With r2SCAN+rVV10, we obtain for rocksalt MgO with 4 Mg replaced by Sr in a supercell of 16 formula units (single SQS, zero stress, space group P1, pseudocubic axes with a ≤ b ≤ c) (remark: not checked against measurements) a lattice constant a of 4.461 Å, a lattice constant b of 4.466 Å, a lattice constant c of 4.539 Å, a volume per formula unit of 22.61 Å³ and a largest deviation of a cell angle from 90° of 0.7 degrees. Calculations on RhGa3 (space group Cmcm) (r2SCAN structure, axes a < c < b) with PBEsol yield a mean Fermi velocity of 6.18 ×10⁵ m/s. With LDA, we obtain for an uncharged 180° domain wall in a CuInP2S6-type monolayer of CuInP2S6 (at -2% biaxial strain, started between two rows of mobile ions, two walls per 2 cells) (remark: not checked against measurements; the wall may be at a saddle, and functionals differ widely) a wall energy (negative if stripes are preferred) of 1.29 meV/Å and a peak polar displacement between the walls as a share of the uniform layer's of 1. With ωB97X-D3(BJ), we obtain for the product complex of the gas-phase silylation Cu(P(CH3)3)(acac) + SiH4 → Cu(P(CH3)3)(SiH3) + Hacac (singlet; Hacac: acetylacetone (enol), acac: acetylacetonate) an entropy at 298 K and 1 bar relative to the separated reactants of -142.2 J/(mol K), a O-H distance (additional bond between the two reactants) of 1.60 Å, a O-H Mayer bond order (additional bond between the two reactants) of 0.16 and a total Hirshfeld charge on the first reactant's atoms of 0.28 e. Calculations on the reaction Mo(CO)6 → Mo(CO)5* + CO at a full inhibitor layer of butanoic acid (bound by nPrCOOH + NH2* → C4H7O2* + NH3; 4.3 per nm²) on amorphous Si3N4 with 4.3×10¹⁴ cm⁻² NH2 and 4.3×10¹⁴ cm⁻² NH (1.16 nm² periodic slab model) with HSE06-D3(BJ)//r2SCAN+rVV10 (remark: not checked against measurements; its edge-sharing tetrahedra may be unusually reactive; one patch of a glass that a learned potential made; the slab has a lower form) yield a transition-state energy (relative to the separated reactants) of 2.00 eV, an activation barrier (from the adsorbed state) of 2.52 eV, a shift of the transition-state energy by the inhibitor (inhibited less uninhibited surface, each at its best site) of 1.51 eV, a reaction energy (from the separated reactants to the adsorbed products) of 1.95 eV and a reaction energy (from the separated reactants to the separated products) of 1.62 eV. With HSE06-D3(BJ)//r2SCAN+rVV10 with a ωB97M-V cluster correction, we obtain for the reaction SiCl4(g) → SiCl3* + Cl* (dissociative adsorption) at the two atoms of one dimer (bare Si and bare Si) on otherwise Cl-covered Si(001)-2×1 (2.36 nm² cell) (remark: r2SCAN+rVV10 missed its lab check on barriers) an activation barrier (from the adsorbed state) of 0.71 eV, a transition-state energy (relative to the separated reactants) of 0.08 eV, a reverse barrier of 2.27 eV and an overall barrier (largest rise from any state to a later one) of 0.71 eV. Calculations on HfCl4 adsorbed on the Pt(111)(2×2)-O surface with O in fcc hollows at 1/4 ML (0.94 intact molecules per nm²) with vdW-DF2 (remark: a bond of the surface opens) yield a shortest bond from adsorbate Hf to surface O of 1.92 Å. Calculations on a C dangling bond (backed by three Si) near the interface of nitrided SiO2 on 4H-SiC(11-20) (0.7 Å into the 4H-SiC from interface 2, total charge 0, reaction: C• + H2 → C-H + H) with LC-ωPBE (remark: one path at one site in one model; the same calculation in HSE06 missed its lab check) yield an energy of the initial state relative to the neutral dangling bond alone and H2 in the gas of 0.06 eV, an energy of the transition state relative to the neutral dangling bond alone and H2 in the gas of 0.73 eV, an energy of the final state relative to the neutral dangling bond alone and H2 in the gas of 0.03 eV and a reaction energy from separated reactants to separated products of -0.01 eV. With r2SCAN+rVV10, we obtain for AlCl3 adsorbed on hydroxylated α-Al2O3(1-102), with 4.1 terminal OH and 4.1 bridging OH per nm² (coverage 0.82 per nm², intact) (remark: not checked against measurements; partly dissociated, with a bond stretched by over 18%; counts from the monomer, though the vapour can be largely dimers; a bond of the surface opens) an adsorption energy (negative if bound) of -3.47 eV. With a collision-limit estimate on CCSD(T)//PBE0-D3(BJ), we obtain for the gas-phase reaction MgCl(OH) → MgCl + OH (remark: not checked against measurements) a log10 of an upper bound on the high-pressure rate constant in s⁻¹ (200 °C) of -33.1, a log10 of an upper bound on the high-pressure rate constant in s⁻¹ (300 °C) of -24.5 and a log10 of an upper bound on the high-pressure rate constant in s⁻¹ (400 °C) of -18.3. Calculations on cyclo[CH(SiH3)CHCHCHCH]* on Co/Si-terminated CoSi2(110) with optB88-vdW//rev-vdW-DF2 (remark: the same calculation in rev-vdW-DF2 missed its lab check on binding energies) yield a harmonic free energy of adsorption at 10 Pa (200 °C) of 0.06 eV, a harmonic free energy of adsorption at 10 Pa (300 °C) of 0.36 eV and a harmonic free energy of adsorption at 10 Pa (400 °C) of 0.65 eV. With r2SCAN+rVV10, we obtain for HfO2 (Pca2₁) doped with Ti at 6.25% of the cation sublattice ((111) film with ε_xx = ε_yy = +2% in the film plane, one Hf30Ti2O64 SQS supercell, all polar units switched together via the tetragonal phase) (remark: this method missed its lab check; the tetragonal structure is distorted; real films switch at far lower fields) an intrinsic coercive field from the path's steepest slope (forward) of 10.8 MV/cm and an intrinsic coercive field from the path's steepest slope (backward) of 17.0 MV/cm. Calculations on the surface reaction CH3NH2(a) → CH3(a) + NH2(a) on Si-terminated MnP-structured RhSi(011) (axes b < a < c) with harmonic transition-state theory on r2SCAN+rVV10//rev-vdW-DF2 (remark: the same calculation in rev-vdW-DF2 missed its lab check on barriers) yield a log10 of the forward rate constant in s⁻¹ (200 °C) of -6.1, a log10 of the forward rate constant in s⁻¹ (300 °C) of -2.7, a log10 of the forward rate constant in s⁻¹ (400 °C) of -0.3, a log10 of the backward rate constant in s⁻¹ (300 °C, per site at unit coverages) of -11.6 and a log10 of the reaction probability per collision from the gas (300 °C) of -5.9. Calculations on N on O's site next to Si on Ga's site in beta-Ga2O3 (space group C2/m) (in its lowest form at each charge) with r²SCAN (remark: not checked against measurements) yield a lowest principal value of the elastic dipole (positive if it expands the crystal) (charge 0) of -5.8 eV, a middle principal value of the elastic dipole (positive if it expands the crystal) (charge 0) of -5.1 eV and a highest principal value of the elastic dipole (positive if it expands the crystal) (charge 0) of -1.1 eV. With PBEsol on r2SCAN geometries, we obtain for Cu substituting for Ta (Cu_Ta) in cubic tantalum carbide TaC (space group Fm-3m) (Δμ_i ≤ 0 and vacancy E_f ≥ 0 as the only bounds on the rich limits, no limits from other compounds) (remark: not checked against measurements) a solution energy (Ta-rich, Cu from bulk Cu) of 3.36 eV and a solution energy (C-rich, Cu from bulk Cu) of 2.93 eV. With HSE06, we obtain for Sn on Hf's site next to a vacancy of O in monoclinic HfO2 (space group P21/c) (on the O site with 3 Hf neighbours at a mean 2.08 Å, net spin 0 μB at charge +2 and 1 μB at charge +1, in a metastable form at charge +1) (remark: one charge is never the lowest (negative U); the host also self-traps holes; such energies were too low in their lab check) a vertical emission energy if radiative (hole capture at charge +1) of 1.80 eV and a vertical photoionization energy (hole release from charge +2) of 4.93 eV. With ωB97M-V/SMD//B3LYP-D4 with no outer waters and a literature proton hydration energy, we obtain for the aqueous protolytic equilibrium [V(OH)(H2O)5]²⁺ ⇄ [V(OH)2(H2O)4]⁺ + H⁺ (remark: this method missed its lab check; the method's mean absolute error on like measurements is 4.1 log units) a pKa at 25 °C of -0.1 and a standard Gibbs energy of reaction at 25 °C of -0.6 kJ/mol. With transition-state theory with Eckart tunneling on r2SCAN-D4//ωB97X-D3(BJ), we obtain for the gas-phase abstraction pathway from Al(CH3)3 + CH3 to Al(CH2)(CH3)2 + CH4 a log10 of the rate constant in cm³ molecule⁻¹ s⁻¹ (100 °C, high-pressure limit) of -16.1, a log10 of the rate constant in cm³ molecule⁻¹ s⁻¹ (200 °C, high-pressure limit) of -15.4, a log10 of the rate constant in cm³ molecule⁻¹ s⁻¹ (300 °C, high-pressure limit) of -14.9 and a log10 of the rate constant in cm³ molecule⁻¹ s⁻¹ (400 °C, high-pressure limit) of -14.5. Calculations on the O-site F dopant in amorphous InGaZnO (In/Ga/Zn = 4/2/3) (O site originally coordinated by Ga (1.85 Å) and two In (2.09, 2.14 Å), E_F at the CBM, referenced to ½F2 and ½O2) with HSE06 (relaxed in HSE06) (remark: a learned potential made the glass; not checked against measurements; one site in one model) yield a formation energy (charge +1) of -1.04 eV and a formation energy (charge -1) of 0.25 eV. With r2SCAN+rVV10, we obtain for initially bare Ru(10-10), after adsorbing 1.1 O per nm² (0.92 nm² cell) (remark: from a provisional projection; its electronic state is in doubt; r2SCAN+rVV10's magnetism here may be an artefact) a mean O-Ru ICOHP (added O bonded to 3 Ru) of -3.34 eV and a mean O-Ru bond order ICOBI (added O bonded to 3 Ru) of 0.47. With ωB97M-V//ωB97X-D3(BJ), we obtain for the dissociative (e,2e) reaction of gas-phase Si3H8 leading to neutral SiH(SiH3)2 and the H⁺ ion (remark: not checked against measurements) a thermochemical threshold energy at 0 K of 17.14 eV. With LDA, we obtain for tetragonal (P42/nmc) HfO2 with Sc on 12.5% of the cation sites and F on 6.25% of the anion sites (stress-free, one quasi-random Hf28Sc4O60F4 cell) (remark: not checked against measurements; the tetragonal cell is distorted, and is tetragonal only on average) a shortest edge of the pseudocubic cell of 5.002 Å, a middle edge of the pseudocubic cell of 5.032 Å and a longest edge of the pseudocubic cell of 5.111 Å. With r2SCAN+rVV10, we obtain for MgCp2 adsorbed on bare α-quartz SiO2(0001), closed by siloxane bridges (coverage 0.70 per nm², intact) a deformation energy of the surface of 0.00 eV, a deformation energy of the adsorbate of 0.00 eV, an interaction energy of the deformed adsorbate and surface of -0.44 eV and a nonlocal dispersion term of the adsorption energy of -0.33 eV. With PBEsol, we obtain for randomly distributed Al_Ir substitutional defects in cubic Ir (space group Fm-3m) (12.0 defects per 100 lattice sites) a typical distance from Al to the nearest Al of 2.82 Å, a typical distance from Al to the nearest Ir of 2.66 Å and a typical distance from Ir to the nearest Ir of 2.68 Å.